| Compound | Symmetry | System | Theory | Heat of solution of Th on Sc's site [eV] | Heat of solution of Th on Sc's site at saturation [eV] | Change of volume by one atom of Th on Sc's site [Å³] |
|---|---|---|---|---|---|---|
| ScZr3N | Pm-3m | dilute limit of Th doping | r²SCAN | 1.08 | 1.08 | 6.7 |